Simulation summary

## c-indium oxide, complex formed by an interstitial F atom and substitutional Mo on the In site, charge +1, spin 1/2, on the In site with 6 O at a mean 2.19 Å, about C1 symmetry, nucleus: In with 6 O at 2.16 to 2.25 Å, 3.42 Å from the atom with the most spin
r2SCAN on HSE06 geometries results
CQ(¹¹⁵In): 161 MHz
integrated spin magnetization in the atom's Voronoi volume: 0.007 electrons